Computed values

crystal & system & method & remark & result \\
\hline
gas-phase abstraction MoH2(EtCp)2 + CH3 → MoH(EtCp)2 + CH4 & - & transition-state theory with Eckart tunneling on ωB97M-V//ωB97X-D3(BJ) & not checked against measurements & log10(k∞/k_coll) at 100 °C -4.6; log10(k∞/k_coll) at 200 °C -4.5; log10(k∞/k_coll) at 300 °C -4.4; log10(k∞/k_coll) at 400 °C -4.3 \\
Ta(CH₃O)₃(OH)₂ + H₂O → Ta(CH₃O)₂(OH)₃ + CH₃OH (gas-phase protonolysis) & - & transition-state theory with Eckart tunneling on ωB97M-V//ωB97X-D3(BJ) & this method missed its lab check on rates; overstated, as the saddle lies below the reactants & log10(k∞/k_coll) at 100 °C -3.8; log10(k∞/k_coll) at 200 °C -4.1; log10(k∞/k_coll) at 300 °C -4.2; log10(k∞/k_coll) at 400 °C -4.3 \\
gas-phase abstraction Mo(PhMe)2 + H → Mo(cyclo[C(CH2)CHCHCHCHCH])(PhMe) + H2 & - & transition-state theory with Eckart tunneling on ωB97M-V//ωB97X-D3(BJ) & not checked against measurements & log10(k∞/k_coll) at 100 °C -6.1; log10(k∞/k_coll) at 200 °C -5.3; log10(k∞/k_coll) at 300 °C -4.8; log10(k∞/k_coll) at 400 °C -4.3 \\
MoO₂Br₂ + CH₃SH → MoO₂(CH₃S)Br + HBr (gas-phase protonolysis) & - & transition-state theory with Eckart tunneling on ωB97M-V//ωB97X-D3(BJ) & this method missed its lab check on rates & log10(k∞/k_coll) at 100 °C -14.2; log10(k∞/k_coll) at 200 °C -12.3; log10(k∞/k_coll) at 300 °C -11.0; log10(k∞/k_coll) at 400 °C -10.1 \\
GeH(OCH₃)₃ + CH₃OH → Ge(OCH₃)₄ + H₂ (gas-phase protonolysis) & - & transition-state theory with Eckart tunneling on ωB97M-V//ωB97X-D3(BJ) & this method missed its lab check on rates & log10(k∞/k_coll) at 100 °C -24.0; log10(k∞/k_coll) at 200 °C -20.3; log10(k∞/k_coll) at 300 °C -17.8; log10(k∞/k_coll) at 400 °C -16.0 \\
gas-phase protolysis V(N(CH₃)₂)4 + HCOOH → V(N(CH₃)₂)3(HCOO) + HN(CH₃)₂ & - & transition-state theory with Eckart tunneling on ωB97M-V//ωB97X-D3(BJ) & this method missed its lab check on rates; overstated, as the saddle lies below the reactants & log10(k∞/k_coll) at 100 °C -2.2; log10(k∞/k_coll) at 200 °C -3.0; log10(k∞/k_coll) at 300 °C -3.5; log10(k∞/k_coll) at 400 °C -3.8 \\
gas-phase ligand exchange Ti(CH3)2Cp2 + BH3 → TiH(CH3)Cp2 + BH2CH3 & - & transition-state theory with Eckart tunneling on ωB97M-V//ωB97X-D3(BJ) & not checked against measurements; overstated, as the saddle lies below the reactants & log10(k∞/k_coll) at 100 °C -4.6; log10(k∞/k_coll) at 200 °C -4.6; log10(k∞/k_coll) at 300 °C -4.6; log10(k∞/k_coll) at 400 °C -4.6 \\
gas-phase formation of RhH(CH₂CHCH₂)₂ and GeH₃CH₂CHCH₂ from Rh(CH₂CHCH₂)₃ and GeH₄ via ligand exchange & - & transition-state theory with Eckart tunneling on ωB97M-V//ωB97X-D3(BJ) & not checked against measurements; part of the path wasn't followed, so the barrier may be higher & log10(k∞/k_coll) at 100 °C -17.8; log10(k∞/k_coll) at 200 °C -15.0; log10(k∞/k_coll) at 300 °C -13.2; log10(k∞/k_coll) at 400 °C -11.9 \\
the gas-phase ligand exchange ReCl5 + SiH3N(CH3)2 → Re(N(CH3)2)Cl4 + SiH3Cl & - & transition-state theory with Eckart tunneling on ωB97M-V//ωB97X-D3(BJ) & not checked against measurements; overstated, as the saddle lies below the reactants; strong spin-orbit coupling is left out & log10(k∞/k_coll) at 100 °C -5.5; log10(k∞/k_coll) at 200 °C -5.8; log10(k∞/k_coll) at 300 °C -6.0; log10(k∞/k_coll) at 400 °C -6.1 \\
gas-phase silylation TaH3Cp2 + Si2H6 → TaH2(SiH3)Cp2 + SiH4 & - & transition-state theory with Eckart tunneling on ωB97M-V//ωB97X-D3(BJ) & not checked against measurements & log10(k∞/k_coll) at 100 °C -31.4; log10(k∞/k_coll) at 200 °C -25.9; log10(k∞/k_coll) at 300 °C -22.3; log10(k∞/k_coll) at 400 °C -19.8 \\
Sn(CH₃O)₃Cl + CH₃OH → Sn(CH₃O)₄ + HCl (gas-phase protonolysis) & - & transition-state theory with Eckart tunneling on ωB97M-V//ωB97X-D3(BJ) & this method missed its lab check on rates & log10(k∞/k_coll) at 100 °C -11.0; log10(k∞/k_coll) at 200 °C -9.8; log10(k∞/k_coll) at 300 °C -9.1; log10(k∞/k_coll) at 400 °C -8.5 \\
gas-phase oxidative addition WCp2 + H2 → WH2Cp2 & - & transition-state theory with Eckart tunneling on ωB97M-V//ωB97X-D3(BJ) & this method missed its lab check on rates; spin-contaminated; needs a change of spin, so may be far slower; another path, which needs no crossing of spins, may set the rate; may be far slower at low pressure; strong spin-orbit coupling is left out & log10 per-collision reaction probability (singlet PES, HPL, 100 °C) -8.6; log10 per-collision reaction probability (singlet PES, HPL, 200 °C) -7.2; log10 per-collision reaction probability (singlet PES, HPL, 300 °C) -6.3; log10 per-collision reaction probability (singlet PES, HPL, 400 °C) -5.6 \\
the gas-phase abstraction Al(CH3CH(CH3)O)(CH3)2 + CF3 → Al(CH3CH(CH3)O)(CH2)(CH3) + CHF3 & - & transition-state theory with Eckart tunneling on ωB97M-V//ωB97X-D3(BJ) & - & log10(k∞/k_coll) at 100 °C -9.3; log10(k∞/k_coll) at 200 °C -8.7; log10(k∞/k_coll) at 300 °C -8.3; log10(k∞/k_coll) at 400 °C -8.0 \\
gas-phase silylation TaH3Cp2 + SiH4 → TaH3(SiH3)Cp + CpH & - & transition-state theory with Eckart tunneling on ωB97M-V//ωB97X-D3(BJ) & not checked against measurements & log10(k∞/k_coll) at 100 °C -34.0; log10(k∞/k_coll) at 200 °C -27.6; log10(k∞/k_coll) at 300 °C -23.5; log10(k∞/k_coll) at 400 °C -20.6 \\
gas-phase ligand exchange Cu(iPr-amd) + SiCl4 → CuCl + SiCl3N(C(CH3)(NCH(CH3)2))(CH(CH3)2) & iPr-amd: N,N'-diisopropylacetamidinate & transition-state theory with Eckart tunneling on ωB97M-V//ωB97X-D3(BJ) & not checked against measurements; overstated, as the saddle lies below the reactants; the pair may be trapped as a complex & log10(k∞/k_coll) at 100 °C -6.3; log10(k∞/k_coll) at 200 °C -6.4; log10(k∞/k_coll) at 300 °C -6.4; log10(k∞/k_coll) at 400 °C -6.4 \\
the gas-phase protolysis Al(C2H5)2(CH3O) + CH3OH → Al(C2H5)(CH3O)2 + C2H6 & - & transition-state theory with Eckart tunneling on ωB97M-V//ωB97X-D3(BJ) & this method missed its lab check on rates; overstated, as the saddle lies below the reactants & log10(k∞/k_coll) at 100 °C -3.5; log10(k∞/k_coll) at 200 °C -3.9; log10(k∞/k_coll) at 300 °C -4.2; log10(k∞/k_coll) at 400 °C -4.4 \\
homogeneous gas reaction SiF₄ + SiCl₃ → SiF₃ + SiCl₃F (abstraction route) & - & transition-state theory with Eckart tunneling on ωB97M-V//ωB97X-D3(BJ) & - & log10(k∞/k_coll) at 100 °C -22.4; log10(k∞/k_coll) at 200 °C -18.6; log10(k∞/k_coll) at 300 °C -16.1; log10(k∞/k_coll) at 400 °C -14.4 \\
gas-phase formation of WO₂ClI and SiH₂ClI from WO₂Cl₂ and SiH₂I₂ via ligand exchange & - & transition-state theory with Eckart tunneling on ωB97M-V//ωB97X-D3(BJ) & not checked against measurements & log10(k∞/k_coll) at 100 °C -19.4; log10(k∞/k_coll) at 200 °C -16.5; log10(k∞/k_coll) at 300 °C -14.7; log10(k∞/k_coll) at 400 °C -13.4 \\
the gas-phase abstraction SiH(N(CH3)2)3 + CH3 → Si(N(CH3)2)3 + CH4 & - & transition-state theory with Eckart tunneling on ωB97M-V//ωB97X-D3(BJ) & - & log10(k∞/k_coll) at 100 °C -8.4; log10(k∞/k_coll) at 200 °C -7.4; log10(k∞/k_coll) at 300 °C -6.7; log10(k∞/k_coll) at 400 °C -6.3 \\
ligand swap between SiH[N(CH₃)₂]3 and Si₂H₆ in the gas phase, forming SiH₂[N(CH₃)₂]2 + CH₃N(CH₃)SiH₂SiH₃ & - & transition-state theory with Eckart tunneling on ωB97M-V//ωB97X-D3(BJ) & not checked against measurements & log10(k∞/k_coll) at 100 °C -19.8; log10(k∞/k_coll) at 200 °C -17.0; log10(k∞/k_coll) at 300 °C -15.1; log10(k∞/k_coll) at 400 °C -13.8 \\
gas-phase formation of IrH(acac)Br(CO)₂ from Ir(acac)(CO)₂ and HBr via oxidative addition & acac: acetylacetonate & transition-state theory with Eckart tunneling on ωB97M-V//ωB97X-D3(BJ) & this method missed its lab check on rates; may be far slower at low pressure & log10(k∞/k_coll) at 100 °C -11.3; log10(k∞/k_coll) at 200 °C -9.8; log10(k∞/k_coll) at 300 °C -8.8; log10(k∞/k_coll) at 400 °C -8.0 \\
gas-phase ligand exchange NiCl2 + SiH3N(CH3)2 → Ni(N(CH3)2)Cl + SiH3Cl & - & transition-state theory with Eckart tunneling on ωB97M-V//ωB97X-D3(BJ) & not checked against measurements; the pair may be trapped as a complex & log10(k∞/k_coll) at 100 °C -6.7; log10(k∞/k_coll) at 200 °C -6.4; log10(k∞/k_coll) at 300 °C -6.1; log10(k∞/k_coll) at 400 °C -5.9 \\
the gas-phase protolysis Ta(N(CH3)2)5 + CH3CH(CH3)OH → Ta(CH3CH(CH3)O)(N(CH3)2)4 + HN(CH3)2 & - & transition-state theory with Eckart tunneling on ωB97M-V//ωB97X-D3(BJ) & this method missed its lab check on rates; overstated, as the saddle lies below the reactants & log10(k∞/k_coll) at 100 °C -4.0; log10(k∞/k_coll) at 200 °C -4.8; log10(k∞/k_coll) at 300 °C -5.3; log10(k∞/k_coll) at 400 °C -5.6 \\
the gas-phase protolysis Ta(CH3O)(CH3)3Cl + CH3OH → Ta(CH3O)2(CH3)3 + HCl & - & transition-state theory with Eckart tunneling on ωB97M-V//ωB97X-D3(BJ) & this method missed its lab check on rates & log10(k∞/k_coll) at 100 °C -7.7; log10(k∞/k_coll) at 200 °C -7.2; log10(k∞/k_coll) at 300 °C -6.8; log10(k∞/k_coll) at 400 °C -6.5 \\
gas-phase reaction Ir(EtCp)(CO)2 + OH → Ir(cyclo[C(CHCH₃)CHCHCHCH])(CO)₂ + H₂O & - & transition-state theory with Eckart tunneling on ωB97M-V//ωB97X-D3(BJ) & not checked against measurements; overstated, as the saddle lies below the reactants & log10(k∞/k_coll) at 100 °C -2.6; log10(k∞/k_coll) at 200 °C -2.9; log10(k∞/k_coll) at 300 °C -3.1; log10(k∞/k_coll) at 400 °C -3.3 \\
Hf(OH)₃Cl + H₂O → Hf(OH)₄ + HCl (gas-phase protonolysis) & - & transition-state theory with Eckart tunneling on ωB97M-V//ωB97X-D3(BJ) & this method missed its lab check on rates & log10(k∞/k_coll) at 100 °C -7.3; log10(k∞/k_coll) at 200 °C -6.6; log10(k∞/k_coll) at 300 °C -6.2; log10(k∞/k_coll) at 400 °C -5.8 \\
gas-phase formation of MoClI₃ and BCl₂I from MoI₄ and BCl₃ via ligand exchange & - & transition-state theory with Eckart tunneling on ωB97M-V//ωB97X-D3(BJ) & not checked against measurements & log10(k∞/k_coll) at 100 °C -10.0; log10(k∞/k_coll) at 200 °C -8.9; log10(k∞/k_coll) at 300 °C -8.2; log10(k∞/k_coll) at 400 °C -7.7 \\
gas-phase reaction Pt(CH₃)₂(cod) + AlI₃ → Pt(CH₃)I(cod) + Al(CH₃)I₂ & cod: 1,5-cyclooctadiene & transition-state theory with Eckart tunneling on ωB97M-V//ωB97X-D3(BJ) & not checked against measurements; part of the path wasn't followed, so the barrier may be higher; overstated, as the saddle lies below the reactants & log10(k∞/k_coll) at 100 °C 0.0; log10(k∞/k_coll) at 200 °C -0.1; log10(k∞/k_coll) at 300 °C -0.7; log10(k∞/k_coll) at 400 °C -1.5 \\
silyl-transfer reaction Mo(CH₂CHCH₂)₄ + SiH₄ → Mo(CH₂CHCH₂)₃(SiH₃) + CH₃CHCH₂ in the gas phase & - & transition-state theory with Eckart tunneling on ωB97M-V//ωB97X-D3(BJ) & not checked against measurements; part of the path wasn't followed, so the barrier may be higher & log10(k∞/k_coll) at 100 °C -18.3; log10(k∞/k_coll) at 200 °C -15.2; log10(k∞/k_coll) at 300 °C -13.1; log10(k∞/k_coll) at 400 °C -11.6 \\
gas-phase formation of TaH₂Cl₃ and SiH₃Cl from TaHCl₄ and SiH₄ via ligand exchange & - & transition-state theory with Eckart tunneling on ωB97M-V//ωB97X-D3(BJ) & not checked against measurements & log10(k∞/k_coll) at 100 °C -16.6; log10(k∞/k_coll) at 200 °C -14.0; log10(k∞/k_coll) at 300 °C -12.3; log10(k∞/k_coll) at 400 °C -11.1 \\
gas-phase formation of TiH₄ and SiH₃F from TiH₃F and SiH₄ via ligand exchange & - & transition-state theory with Eckart tunneling on ωB97M-V//ωB97X-D3(BJ) & not checked against measurements & log10(k∞/k_coll) at 100 °C -17.1; log10(k∞/k_coll) at 200 °C -14.0; log10(k∞/k_coll) at 300 °C -12.0; log10(k∞/k_coll) at 400 °C -10.6 \\
gas-phase oxidative-addition pathway from IrCl₃ + Si₂H₆ to Ir(SiH₃)₂Cl₃ & - & transition-state theory with Eckart tunneling on ωB97M-V//ωB97X-D3(BJ) & this method missed its lab check on rates; in ωB97M-V at 300 °C it's limited by collisions, so only an upper bound; needs a change of spin, so may be far slower; overstated, as the saddle lies below the reactants; may be far slower at low pressure; strong spin-orbit coupling is left out & triplet-channel log_10(reaction probability per collision) at 100 °C and p → ∞ 0.0; triplet-channel log_10(reaction probability per collision) at 200 °C and p → ∞ 0.0; triplet-channel log_10(reaction probability per collision) at 300 °C and p → ∞ 0.0; triplet-channel log_10(reaction probability per collision) at 400 °C and p → ∞ 0.0 \\